DFT results

We ran hybrid DFT (HSE06) on a film, in (101) orientation, of intermetallic Nb2Co (~10 Å thick, outermost Co replaced by Mn) and found that its calculated band gap is 0.0 eV.